Hf3Mn2Ni (P4/mmm, No. 123) was studied in r²SCAN, where its elastic constant (C11) equals 320 GPa, its elastic constant (C12) equals 101 GPa, its elastic constant (C13) equals 92.6 GPa, its elastic constant (C33) equals 302 GPa, its elastic constant (C44) equals 51.2 GPa and its elastic constant (C66) equals 61.1 GPa.
La2NiRhO6 (P21/c) was studied in r2SCAN+U, where its mean Bader basin volume (La) equals 17.4 Å³, its mean Bader basin volume (Ni) equals 8.3 Å³, its mean Bader basin volume (Rh) equals 10.6 Å³ and its mean Bader basin volume (O) equals 11.5 Å³.
Within r2SCAN+rVV10, Sr2AlTe4 (P21/m) is found to have a mean Bader basin volume (Sr) of 20.5 Å³, a mean Bader basin volume (Al) of 8.0 Å³ and a mean Bader basin volume (Te) of 46.0 Å³.
Within r²SCAN, Cu2Ge4HfV (P4mm, No. 99) is found to have an energy of formation of -0.25 eV/atom.
RhSb2O6 (P42/mnm) was studied in r²SCAN, where its absorption of a small sphere in water (400 to 700 nm) equals 15 μm²/μm³ and its absorption of a small sphere in water (700 to 1350 nm) equals 18 μm²/μm³.
Within r²SCAN, F5LiPt (C2/c, No. 15) is found to have a mean Bader basin volume (Li) of 3.1 Å³, a mean Bader basin volume (Pt) of 12.4 Å³ and a mean Bader basin volume (F) of 15.6 Å³.
Li4Bi2O5 (P-1) was studied in r2SCAN shifted to the HSE06 gap, where its refractive index at long wavelengths equals 2.10, its electronic permittivity equals 4.43, its refractive index at 589 nm equals 2.20, its birefringence at long wavelengths equals 0.111, its birefringence at 589 nm equals 0.132 and its Abbe number equals 16.
Within HSE, CaFeO14P4V (P1, No. 1) is found to have a calculated least direct gap of 2.61 eV.
C2H12N6O6S2Zn (Fdd2, No. 43) was studied in r2SCAN+rVV10, where its energy above hull equals 83 meV/atom, its cohesive energy equals 4.05 eV/atom and its density equals 1.91 g/cm³.
Ba2CaGa2As4 (C2/m) was studied in r2SCAN+rVV10, where its mean electron mass equals 0.26 m_e.
Cu5Si2Te7 (C2, No. 5) was studied in r2SCAN+rVV10, where its states at the Fermi level equals 0.32 per eV per atom.
Within r²SCAN, IrLaO5 (P-1, No. 2) is found to have an elastic constant (C45) of 1.1 GPa, an elastic constant (C46) of -14.9 GPa and an elastic constant (C56) of -25.2 GPa.
PbSe3Tl4 (I4/mcm, No. 140) was studied in r2SCAN+rVV10, where its field gradient Vzz (Tl) equals -14.8 ×10²¹ V/m², its field gradient's asymmetry (Tl) equals 0.27, its field gradient Vzz (Pb) equals -5.79 ×10²¹ V/m² and its field gradient's asymmetry (Pb) equals 0.00.
Ga4Pd (P-421c, No. 114) was studied in r²SCAN, where its mean Bader basin volume (Pd) equals 19.0 Å³ and its mean Bader basin volume (Ga) equals 16.5 Å³.
Within r²SCAN, Na3Pu2Se6V (C2/m, No. 12) is found to have a calculated band gap with spin-orbit coupling of 0.00 eV.
Within r2SCAN+rVV10, AsSnSr (P4/nmm, No. 129) is found to have an absorption of a small sphere in water (400 to 700 nm) of 22 μm²/μm³ and an absorption of a small sphere in water (700 to 1350 nm) of 9.8 μm²/μm³.